DFT results

When Fe2 Ni4 Pd1 Pt1 (space group Pmmm) is calculated with PBEsol, the electronic density of states near the Fermi level (within about 0.2 eV) is 0.816 states/eV per atom, the spin polarization ratio near the Fermi energy is -61.73 % and the maximum local spin moment is 2.980 μ_B.
We ran PBE on Nb1 Se3 Ta1 (space group P2<sub>1</sub>/m) (uniaxial strain ∥ [010]: +3%, transverse dimensions constant) and found that its electronic density of states near the Fermi level (within about 0.2 eV) is 0.448 states/eV per atom, its strain energy is 6.525 meV per atom and its σ<sub>uniaxial</sub> (tensile > 0) is 3.946 GPa.
We ran PBE on Nb1 O4 Ru1 (space group Cmmm) (biaxial ε<sub>∥</sub> = +1%, (001) plane) and found that its electronic density of states near the Fermi level (within about 0.2 eV) is 0.700 states/eV per atom, its spin polarization ratio near the Fermi energy is -41.12 %, its maximum local spin moment is 0.563 μ_B, its strain energy is 0.816 meV per atom and its direction-averaged in-plane stress σ<sub>ip</sub> (positive for tension) is 1.461 GPa.
We ran PBEsol on Al2 Co4 Nb1 Ti1 (space group Pmm2) and found that its electronic density of states near the Fermi level (within about 0.2 eV) is 0.934 states/eV per atom.
When Co2 Fe3 Ni1 (space group P4/mmm) (uniaxial strain ∥ [001]: +3%, transverse dimensions constant) is calculated with LDA (remark: doubtful: the average over energy may be far from the value at the Fermi level itself, and can even change the other way), the electronic density of states near the Fermi level (within about 0.2 eV) is 1.192 states/eV per atom and the spin polarization ratio near the Fermi energy is -75.09 %.
We ran PBEsol on C4 Hf2 W1 Zr1 (space group C2/m) (-1.5% equibiaxial strain in (100), other strain components zero) and found that its electronic density of states near the Fermi level (within about 0.2 eV) is 0.284 states/eV per atom, its strain energy is 11.93 meV per atom and its direction-averaged in-plane stress σ<sub>ip</sub> (positive for tension) is -10.95 GPa.
When C2 Hf1 Si1 Ta2 (space group P-3m1) (at 2.5 GPa) is calculated with r²SCAN, the electronic density of states near the Fermi level (within about 0.2 eV) is 0.552 states/eV per atom.
We ran PBE on Ir1 Pt3 Si4 (space group Pm) and found that its electronic density of states near the Fermi level (within about 0.2 eV) is 0.247 states/eV per atom.
When V3BiSb (space group R-3m) is calculated with r²SCAN, the electronic density of states near the Fermi level (within about 0.2 eV) is 0.959 states/eV per atom.
When Al2 As3 Bi1 In2 (space group R3m) is calculated with PBEsol, the electronic density of states near the Fermi level (within about 0.2 eV) is 0.116 states/eV per atom.
We ran PBE on La2 O6 Sc1 Ti1 (space group P4/mmm) and found that its electronic density of states near the Fermi level (within about 0.2 eV) is 0.404 states/eV per atom.
We ran PBE on Cu1 P2 Sn1 (space group I-42d) and found that its electronic density of states near the Fermi level (within about 0.2 eV) is 0.527 states/eV per atom, its modulus of rigidity (Hill average) is 20.10 GPa, its E<sub>VRH</sub> is 55.06 GPa, its C<sub>11</sub> is 83.60 GPa, its C<sub>12</sub> is 65.97 GPa and its C<sub>13</sub> is 60.59 GPa.
When Al1 As1 B1 N1 (space group P3m1) is calculated with optB88-vdW, the electronic density of states near the Fermi level (within about 0.2 eV) is 0.121 states/eV per atom.
When a two-dimensional (2D) nanosheet of Nb1 Se8 W3 is calculated with GFN1-xTB (tight binding), the electronic density of states near the Fermi level (within about 0.2 eV) is 0.515 states/eV per atom.
When molybdenum (Mo) is calculated with r²SCAN, the electronic density of states near the Fermi level (within about 0.2 eV) is 0.564 states/eV per atom, the Fermi-surface average of v<sub>F</sub> is 8.338 10⁵ m/s, the modulus of rigidity (Hill average) is 126.8 GPa, the E<sub>VRH</sub> is 329.4 GPa, the C<sub>11</sub> is 493.4 GPa and the C<sub>12</sub> is 162.6 GPa. Experiment gives it a shear modulus of 119.49 GPa (298 K), a Young's modulus of 324 GPa (bcc, 298 K), a C11 of 460 GPa (single crystal, 293 K, ultrasonic) and a C12 of 172.7 GPa (single crystal).
When MnS2 (space group Pnnm) is calculated with r²SCAN, the electronic density of states near the Fermi level (within about 0.2 eV) is 0.363 states/eV per atom and the maximum local spin moment is 2.611 μ_B. When MnS2 (Pa-3) is measured, the ordered moment is 5 μB (for Mn, 4.2 K).
We ran LDA on SnMoS4 (space group Cm) (+1.6% uniaxial strain along [010]) and found that its electronic density of states near the Fermi level (within about 0.2 eV) is 0.309 states/eV per atom, its strain energy is 1.972 meV per atom and its σ<sub>uniaxial</sub> (tensile > 0) is 2.103 GPa.
When MnP-type vanadium arsenide is calculated with LDA, the electronic density of states near the Fermi level (within about 0.2 eV) is 0.572 states/eV per atom.
When Co5 Re3 (space group Pmm2) (biaxial ε<sub>∥</sub> = +1.2%, (010) plane) is calculated with PBEsol, the electronic density of states near the Fermi level (within about 0.2 eV) is 1.023 states/eV per atom, the spin polarization ratio near the Fermi energy is -20.80 %, the maximum local spin moment is 1.336 μ_B, the strain energy is 5.965 meV per atom and the direction-averaged in-plane stress σ<sub>ip</sub> (positive for tension) is 6.542 GPa.
When delta′-Ti2N (space group I41/amd) (-1.6% biaxial strain in the (001) plane) is calculated with WC, the electronic density of states near the Fermi level (within about 0.2 eV) is 0.388 states/eV per atom.
When Ag1 Nb1 (space group Cmmm) is calculated with WC, the electronic density of states near the Fermi level (within about 0.2 eV) is 0.947 states/eV per atom and the Fermi-surface average of v<sub>F</sub> is 5.327 10⁵ m/s.
When nickel selenide (NiSe) (space group P4/nmm) (using the CuSe cell parameters) is calculated with r²SCAN, the electronic density of states near the Fermi level (within about 0.2 eV) is 1.274 states/eV per atom and the Fermi-surface average of v<sub>F</sub> is 3.046 10⁵ m/s.
We ran PBEsol on C1 Si1 Ta1 W1 (space group C2/m) (biaxial ε<sub>∥</sub> = +2.4%, (001) plane) and found that its electronic density of states near the Fermi level (within about 0.2 eV) is 0.426 states/eV per atom, its strain energy is 22.31 meV per atom and its direction-averaged in-plane stress σ<sub>ip</sub> (positive for tension) is 11.18 GPa.
We ran r²SCAN on B4 Co2 Mo1 (space group Immm) (biaxial ε<sub>∥</sub> = -1.5%, (010) plane) and found that its electronic density of states near the Fermi level (within about 0.2 eV) is 0.244 states/eV per atom.